Relaxed structures from a DFT study of SiMe3(NHSiMe3) adsorbed on chlorinated monoclinic HfO2(-111), with 2.3 terminal Cl and 6.9 bridging Cl per nm²

They can include metastable forms and reference structures, such as a clean host or a free molecule. Learned potentials proposed many of the starting structures, and made any amorphous part.

A slab (C6Cl24H19Hf36NO60Si2), relaxed in r2SCAN+rVV10 with the first 42 atoms held:
148
Lattice="11.8704 0 0 -4.9449 11.0328 0 0 0 35" pbc="T T F"
Cl 4.511 2.11 5
Cl -1.092 5.788 5.001
Cl 5.171 9.465 5
Cl -0.351 2.509 5.469
Cl 5.913 6.187 5.468
Cl 0.31 9.863 5.469
Cl 7.944 3.608 5.684
Cl 2.34 7.286 5.684
Cl -3.265 10.963 5.684
Cl 7.888 0.628 5.99
Cl 2.283 4.305 5.99
Cl -3.322 7.982 5.99
O 10.39 0.469 7.192
Hf 9.594 2.335 7.177
O 4.785 4.146 7.191
Hf 3.989 6.012 7.177
O -0.821 7.824 7.192
Hf -1.616 9.69 7.177
Hf 3.752 2.41 7.281
Hf -1.853 6.087 7.281
Hf 4.412 9.765 7.281
O 4.139 0.48 7.472
O -1.466 4.158 7.473
O 4.799 7.835 7.473
Hf 6.124 0.074 7.667
Hf 0.519 3.752 7.667
Hf 6.784 7.429 7.666
O 1.78 2.051 7.759
O 8.045 5.729 7.76
O 2.44 9.406 7.759
Hf 0.452 0.42 7.875
Hf 6.717 4.098 7.874
Hf 1.112 7.775 7.874
O 5.896 2.092 8.122
O 0.29 5.77 8.122
O 6.556 9.447 8.122
O -0.585 2.196 8.509
O 5.681 5.873 8.509
O 0.076 9.551 8.509
O 8.383 2.891 8.671
O 2.777 6.569 8.671
O -2.828 10.246 8.671
O 3.759 2.921 9.389
O -1.844 6.598 9.389
O 4.42 10.276 9.389
O 6.624 0.189 9.748
O 1.019 3.868 9.747
O 7.284 7.546 9.747
O 0.23 0.289 9.986
O 6.494 3.966 9.985
O 0.889 7.644 9.986
Hf 5.438 2.032 10.284
Hf -0.165 5.708 10.283
Hf 6.098 9.387 10.284
O -1.413 4.087 10.45
O 4.192 0.408 10.451
O 4.852 7.764 10.45
Hf -0.273 2.315 10.623
Hf 5.992 5.992 10.622
Hf 0.388 9.67 10.623
Hf 8.528 3.476 10.666
Hf 2.922 7.154 10.668
Hf -2.682 10.832 10.667
O 9.673 1.691 10.827
O 4.067 5.369 10.829
O -1.538 9.045 10.83
Hf 8.43 0.06 10.983
Hf 2.825 3.739 10.983
Hf -2.783 7.416 10.978
O 1.754 1.82 11.297
O 8.019 5.497 11.294
O 2.415 9.174 11.297
O 7.239 1.907 11.515
O 1.633 5.585 11.516
O -3.972 9.264 11.516
O 4.496 2.841 11.884
O -1.11 6.515 11.885
O 5.157 10.197 11.885
O -0.123 2.907 12.642
O 6.142 6.584 12.643
O 0.538 10.26 12.643
O 8.846 3.587 12.748
O 3.241 7.263 12.751
O -2.364 10.942 12.751
O 2.37 3.679 13.149
O -3.232 7.355 13.143
O 3.03 11.03 13.149
Hf 1.547 1.679 13.414
Hf 7.811 5.353 13.411
Hf 2.209 9.031 13.415
O 0.209 0.058 13.509
O 6.472 3.734 13.504
O 0.864 7.414 13.499
Hf 7.732 2.021 13.57
Hf 2.126 5.701 13.574
Hf -3.477 9.378 13.569
O 9.719 1.619 13.8
O 4.113 5.299 13.808
O -1.493 8.977 13.81
Hf 4.501 3.369 13.994
Hf -1.107 7.044 13.98
Hf 5.162 10.723 13.995
O 3.463 1.63 14.116
Hf -1.355 3.442 14.135
O -2.148 5.306 14.129
Hf 4.914 7.117 14.14
O 4.127 8.981 14.119
Hf -0.692 10.799 14.136
Cl 5.983 1.464 15.265
Cl 0.372 5.151 15.267
Cl 6.653 8.822 15.265
Cl 0.31 2.173 15.608
Cl 6.593 5.848 15.606
Cl 0.972 9.521 15.607
Cl 8.573 3.236 15.786
Cl 2.966 6.934 15.795
Cl -2.62 10.622 15.811
Cl 3.797 3.673 16.292
Cl -1.826 7.369 16.286
Cl 4.461 11.018 16.296
H 5.329 7.779 17.576
H -1.869 4.778 17.683
H 6.692 3.841 17.907
H -4.117 9.415 18.308
H 8.573 6.806 18.382
H 4.88 6.328 18.48
C 5.182 7.374 18.58
H 10.139 3.313 18.667
C -1.907 4.391 18.703
C 6.95 3.676 18.955
H 4.347 7.926 19.022
H 7.211 2.621 19.079
N 7.989 6.46 19.136
H -1.08 4.846 19.255
C 7.391 9.298 19.334
H 6.043 3.858 19.54
Si 8.333 4.807 19.529
H 6.609 10.046 19.488
Si 6.744 7.565 19.604
H -3.649 9.53 20.004
C 8.533 4.554 21.371
C 6.284 7.274 21.391
H 5.81 6.3 21.531
H 8.867 3.532 21.572
H 5.566 8.03 21.72
H 9.279 5.236 21.784
H 7.602 4.705 21.92
H 7.153 7.322 22.049

A slab (C6Cl24H19Hf36NO60Si2), relaxed in r2SCAN+rVV10 with the first 42 atoms held:
148
Lattice="11.8704 0 0 -4.9449 11.0328 0 0 0 35" pbc="T T F"
Cl 4.511 2.11 5
Cl -1.092 5.788 5.001
Cl 5.171 9.465 5
Cl -0.351 2.509 5.469
Cl 5.913 6.187 5.468
Cl 0.31 9.863 5.469
Cl 7.944 3.608 5.684
Cl 2.34 7.286 5.684
Cl -3.265 10.963 5.684
Cl 7.888 0.628 5.99
Cl 2.283 4.305 5.99
Cl -3.322 7.982 5.99
O 10.39 0.469 7.192
Hf 9.594 2.335 7.177
O 4.785 4.146 7.191
Hf 3.989 6.012 7.177
O -0.821 7.824 7.192
Hf -1.616 9.69 7.177
Hf 3.752 2.41 7.281
Hf -1.853 6.087 7.281
Hf 4.412 9.765 7.281
O 4.139 0.48 7.472
O -1.466 4.158 7.473
O 4.799 7.835 7.473
Hf 6.124 0.074 7.667
Hf 0.519 3.752 7.667
Hf 6.784 7.429 7.666
O 1.78 2.051 7.759
O 8.045 5.729 7.76
O 2.44 9.406 7.759
Hf 0.452 0.42 7.875
Hf 6.717 4.098 7.874
Hf 1.112 7.775 7.874
O 5.896 2.092 8.122
O 0.29 5.77 8.122
O 6.556 9.447 8.122
O -0.585 2.196 8.509
O 5.681 5.873 8.509
O 0.076 9.551 8.509
O 8.383 2.891 8.671
O 2.777 6.569 8.671
O -2.828 10.246 8.671
O 3.76 2.921 9.388
O -1.845 6.599 9.389
O 4.419 10.276 9.388
O 6.624 0.19 9.747
O 1.019 3.868 9.747
O 7.284 7.545 9.747
O 0.229 0.289 9.986
O 6.494 3.966 9.985
O 0.89 7.645 9.986
Hf 5.439 2.031 10.281
Hf -0.168 5.711 10.285
Hf 6.099 9.387 10.284
O 4.192 0.41 10.452
O -1.413 4.087 10.45
O 4.851 7.764 10.451
Hf -0.273 2.315 10.623
Hf 5.992 5.993 10.621
Hf 0.387 9.671 10.624
Hf 8.528 3.477 10.666
Hf 2.921 7.155 10.668
Hf -2.683 10.832 10.668
O 9.672 1.691 10.827
O 4.066 5.369 10.827
O -1.537 9.046 10.829
Hf 8.43 0.061 10.982
Hf 2.821 3.741 10.979
Hf -2.781 7.418 10.982
O 1.755 1.819 11.295
O 8.021 5.497 11.293
O 2.414 9.175 11.298
O 7.239 1.908 11.514
O 1.632 5.587 11.518
O -3.972 9.263 11.517
O 4.497 2.845 11.882
O -1.109 6.52 11.885
O 5.157 10.198 11.882
O -0.122 2.904 12.643
O 6.144 6.585 12.639
O 0.536 10.26 12.645
O 8.848 3.586 12.749
O 3.237 7.262 12.751
O -2.366 10.939 12.751
O 7.974 0.002 13.148
O 2.371 3.678 13.14
O -3.233 7.355 13.146
Hf 1.547 1.676 13.413
Hf 7.814 5.355 13.408
Hf 2.206 9.033 13.415
O 0.208 0.056 13.507
O 6.475 3.738 13.496
O 0.867 7.414 13.515
Hf 7.734 2.023 13.57
Hf 2.126 5.699 13.575
Hf -3.478 9.377 13.574
O 9.719 1.621 13.803
O 4.113 5.3 13.804
O -1.492 8.977 13.81
Hf 4.501 3.368 13.972
Hf -1.107 7.045 13.996
Hf 5.163 10.724 13.992
O 3.466 1.627 14.11
Hf -1.353 3.442 14.139
O -2.144 5.305 14.12
Hf 4.912 7.122 14.132
O 4.125 8.985 14.109
Hf -0.693 10.797 14.141
Cl 5.982 1.491 15.265
Cl 0.378 5.145 15.269
Cl 6.647 8.81 15.265
Cl 0.312 2.166 15.606
Cl 6.569 5.83 15.599
Cl 0.982 9.542 15.612
Cl 8.59 3.246 15.809
Cl 2.986 6.944 15.809
Cl -2.628 10.614 15.805
Cl 3.699 3.675 16.258
Cl -1.825 7.345 16.289
Cl 4.463 11.012 16.288
H 4.622 0.952 17.587
H 8.105 5.205 17.946
H 5.064 6.188 18.09
H 7.718 1.209 18.305
H 4.993 3.554 18.394
C 4.466 0.794 18.656
H -0.409 10.753 18.849
H 3.444 1.109 18.882
C 8.108 5.055 19.027
C 5.318 6.296 19.148
N 5.593 3.413 19.199
H 8.714 4.168 19.233
H 5.828 7.254 19.273
C 7.435 1.09 19.354
H 8.617 5.915 19.472
H 7.519 0.029 19.603
Si 5.714 1.752 19.672
Si 6.378 4.864 19.724
H 4.377 6.34 19.702
H 8.178 1.626 19.952
C 5.314 1.516 21.484
C 6.536 4.872 21.587
H 5.316 0.452 21.736
H 4.327 1.916 21.724
H 7.231 4.104 21.936
H 6.927 5.835 21.926
H 6.039 2.006 22.135
H 5.576 4.704 22.079

A slab (C6Cl24H19Hf36NO60Si2), relaxed in r2SCAN+rVV10 with the first 42 atoms held:
148
Lattice="11.8704 0 0 -4.9449 11.0328 0 0 0 35" pbc="T T F"
Cl 4.511 2.11 5
Cl -1.092 5.788 5.001
Cl 5.171 9.465 5
Cl -0.351 2.509 5.469
Cl 5.913 6.187 5.468
Cl 0.31 9.863 5.469
Cl 7.944 3.608 5.684
Cl 2.34 7.286 5.684
Cl -3.265 10.963 5.684
Cl 7.888 0.628 5.99
Cl 2.283 4.305 5.99
Cl -3.322 7.982 5.99
O 10.39 0.469 7.192
Hf 9.594 2.335 7.177
O 4.785 4.146 7.191
Hf 3.989 6.012 7.177
O -0.821 7.824 7.192
Hf -1.616 9.69 7.177
Hf 3.752 2.41 7.281
Hf -1.853 6.087 7.281
Hf 4.412 9.765 7.281
O 4.139 0.48 7.472
O -1.466 4.158 7.473
O 4.799 7.835 7.473
Hf 6.124 0.074 7.667
Hf 0.519 3.752 7.667
Hf 6.784 7.429 7.666
O 1.78 2.051 7.759
O 8.045 5.729 7.76
O 2.44 9.406 7.759
Hf 0.452 0.42 7.875
Hf 6.717 4.098 7.874
Hf 1.112 7.775 7.874
O 5.896 2.092 8.122
O 0.29 5.77 8.122
O 6.556 9.447 8.122
O -0.585 2.196 8.509
O 5.681 5.873 8.509
O 0.076 9.551 8.509
O 8.383 2.891 8.671
O 2.777 6.569 8.671
O -2.828 10.246 8.671
O 3.76 2.921 9.389
O -1.846 6.599 9.388
O 4.42 10.276 9.389
O 6.624 0.19 9.748
O 1.019 3.868 9.747
O 7.283 7.545 9.748
O 0.229 0.289 9.986
O 6.495 3.966 9.986
O 0.89 7.645 9.986
Hf 5.439 2.032 10.283
Hf -0.168 5.711 10.284
Hf 6.098 9.387 10.284
O 4.192 0.41 10.451
O -1.414 4.087 10.451
O 4.852 7.764 10.452
Hf -0.273 2.315 10.622
Hf 5.993 5.993 10.623
Hf 0.387 9.67 10.623
Hf 8.527 3.477 10.667
Hf 2.922 7.155 10.668
Hf -2.682 10.833 10.666
O 9.672 1.691 10.828
O 4.067 5.369 10.83
O -1.538 9.047 10.828
Hf 8.43 0.061 10.982
Hf 2.822 3.74 10.98
Hf -2.781 7.417 10.982
O 1.756 1.82 11.294
O 8.019 5.498 11.297
O 2.415 9.174 11.297
O 7.238 1.908 11.518
O 1.633 5.587 11.517
O -3.972 9.264 11.515
O 4.498 2.844 11.885
O -1.108 6.522 11.884
O 5.156 10.197 11.884
O -0.12 2.908 12.639
O 6.141 6.582 12.644
O 0.537 10.259 12.642
O 8.844 3.587 12.75
O -2.365 10.943 12.749
O 3.24 7.262 12.752
O 7.976 0 13.146
O 2.371 3.68 13.143
O -3.236 7.357 13.145
Hf 1.546 1.678 13.411
Hf 7.812 5.356 13.414
Hf 2.207 9.033 13.414
O 0.208 0.061 13.504
O 6.473 3.736 13.509
O 0.867 7.413 13.509
Hf 7.734 2.022 13.572
Hf 2.126 5.7 13.572
Hf -3.479 9.379 13.568
O 9.72 1.623 13.8
O 4.111 5.3 13.815
O -1.494 8.979 13.807
Hf 4.499 3.368 13.983
Hf -1.107 7.048 13.993
Hf 5.16 10.723 13.991
O 3.462 1.63 14.114
Hf -1.353 3.445 14.132
O -2.141 5.307 14.112
Hf 4.913 7.121 14.139
O 4.122 8.983 14.119
Hf -0.695 10.799 14.136
Cl 5.98 1.469 15.259
Cl 0.377 5.145 15.268
Cl 6.647 8.827 15.255
Cl 0.309 2.167 15.605
Cl 6.574 5.845 15.613
Cl 0.972 9.525 15.608
Cl 8.597 3.26 15.805
Cl 2.976 6.936 15.809
Cl -2.62 10.615 15.811
Cl 3.746 3.661 16.283
Cl -1.832 7.343 16.286
Cl 4.426 11.03 16.28
H 6.331 2.948 17.606
H 5.064 8.023 17.561
H 8.302 5.402 18.071
H 6.663 7.95 18.317
C 5.599 8.115 18.51
H 4.713 4.841 18.615
H 7.4 2.065 18.7
C 6.514 2.703 18.653
H 5.469 9.147 18.846
H 2.627 6.712 18.851
H 5.658 2.124 19.01
C 8.302 5.151 19.134
H 9.181 4.531 19.331
N 5.333 5.252 19.303
Si 6.725 4.275 19.642
H 8.436 6.086 19.686
Si 4.932 6.874 19.748
C 3.071 7.034 19.797
H 2.762 8.068 19.967
H 2.641 6.417 20.589
H 6.768 7.183 21.406
C 5.678 7.256 21.418
C 6.854 3.85 21.459
H 7.675 3.148 21.628
H 5.427 8.277 21.716
H 5.935 3.383 21.819
H 7.045 4.73 22.076
H 5.305 6.58 22.19

A slab (C6Cl24H19Hf36NO60Si2), relaxed in r2SCAN+rVV10 with the first 42 atoms held:
148
Lattice="11.8704 0 0 -4.9449 11.0328 0 0 0 35" pbc="T T F"
Cl 4.511 2.11 5
Cl -1.092 5.788 5.001
Cl 5.171 9.465 5
Cl -0.351 2.509 5.469
Cl 5.913 6.187 5.468
Cl 0.31 9.863 5.469
Cl 7.944 3.608 5.684
Cl 2.34 7.286 5.684
Cl -3.265 10.963 5.684
Cl 7.888 0.628 5.99
Cl 2.283 4.305 5.99
Cl -3.322 7.982 5.99
O 10.39 0.469 7.192
Hf 9.594 2.335 7.177
O 4.785 4.146 7.191
Hf 3.989 6.012 7.177
O -0.821 7.824 7.192
Hf -1.616 9.69 7.177
Hf 3.752 2.41 7.281
Hf -1.853 6.087 7.281
Hf 4.412 9.765 7.281
O 4.139 0.48 7.472
O -1.466 4.158 7.473
O 4.799 7.835 7.473
Hf 6.124 0.074 7.667
Hf 0.519 3.752 7.667
Hf 6.784 7.429 7.666
O 1.78 2.051 7.759
O 8.045 5.729 7.76
O 2.44 9.406 7.759
Hf 0.452 0.42 7.875
Hf 6.717 4.098 7.874
Hf 1.112 7.775 7.874
O 5.896 2.092 8.122
O 0.29 5.77 8.122
O 6.556 9.447 8.122
O -0.585 2.196 8.509
O 5.681 5.873 8.509
O 0.076 9.551 8.509
O 8.383 2.891 8.671
O 2.777 6.569 8.671
O -2.828 10.246 8.671
O 3.76 2.922 9.388
O -1.845 6.599 9.389
O 4.42 10.276 9.388
O 6.624 0.189 9.748
O 1.02 3.868 9.747
O 7.284 7.546 9.747
O 0.23 0.289 9.985
O 6.495 3.967 9.985
O 0.89 7.644 9.986
Hf 5.439 2.033 10.284
Hf -0.166 5.71 10.285
Hf 6.098 9.387 10.283
O -1.413 4.088 10.45
O 4.192 0.409 10.45
O 4.851 7.764 10.451
Hf -0.272 2.315 10.621
Hf 5.992 5.993 10.623
Hf 0.388 9.67 10.623
Hf 8.528 3.478 10.666
Hf 2.922 7.154 10.668
Hf -2.682 10.833 10.667
O 9.673 1.692 10.826
O 4.067 5.369 10.829
O -1.538 9.046 10.83
Hf 8.43 0.062 10.982
Hf 2.824 3.739 10.982
Hf -2.782 7.417 10.981
O 1.756 1.819 11.296
O 8.019 5.499 11.295
O 2.415 9.174 11.297
O 7.239 1.909 11.514
O 1.633 5.586 11.519
O -3.971 9.264 11.515
O 4.496 2.843 11.884
O -1.107 6.521 11.886
O 5.157 10.197 11.884
O -0.118 2.909 12.638
O 6.142 6.583 12.642
O 0.536 10.259 12.644
O 8.844 3.588 12.746
O 3.239 7.263 12.753
O -2.362 10.941 12.75
O 7.974 0 13.146
O 2.371 3.68 13.148
O -3.233 7.357 13.144
Hf 1.548 1.678 13.412
Hf 7.81 5.355 13.413
Hf 2.208 9.033 13.414
O 0.21 0.061 13.504
O 6.472 3.736 13.505
O 0.867 7.413 13.51
Hf 7.733 2.022 13.57
Hf 2.126 5.7 13.576
Hf -3.477 9.379 13.568
O 9.722 1.621 13.79
O 4.112 5.301 13.811
O -1.493 8.978 13.817
Hf 4.5 3.369 13.993
Hf -1.107 7.046 13.989
Hf 5.162 10.724 13.99
O 3.464 1.629 14.114
Hf -1.353 3.444 14.129
O -2.143 5.307 14.117
Hf 4.913 7.121 14.139
O 4.122 8.984 14.119
Hf -0.692 10.8 14.139
Cl 5.984 1.469 15.269
Cl 0.374 5.152 15.272
Cl 6.648 8.826 15.252
Cl 0.308 2.173 15.605
Cl 6.581 5.848 15.609
Cl 0.973 9.522 15.61
Cl 8.582 3.247 15.778
Cl 2.986 6.934 15.815
Cl -2.623 10.621 15.812
Cl 9.389 0 16.284
Cl 3.775 3.665 16.288
Cl -1.854 7.347 16.291
H 6.532 3.473 17.738
H 5.288 7.864 17.668
H -2.004 4.76 17.82
H 6.562 8.882 18.356
H 7.405 2.182 18.579
H 8.125 6.577 18.582
C 5.691 8.267 18.601
C 6.902 3.144 18.711
H 10.119 3.259 18.725
C 9.789 4.298 18.807
H 4.435 5.264 18.968
H 4.932 8.932 19.02
N 7.492 6.03 19.151
H 6.027 2.975 19.345
Si 8.044 4.421 19.481
H -1.384 4.821 19.466
Si 6.128 6.887 19.786
C 4.684 5.709 19.935
H 3.8 6.237 20.302
H 4.886 4.894 20.635
C 8.076 4.09 21.323
H 7.324 8.335 21.408
H 8.418 3.073 21.531
C 6.49 7.631 21.464
H 7.082 4.192 21.766
H 8.744 4.783 21.84
H 5.625 8.17 21.86
H 6.761 6.858 22.187
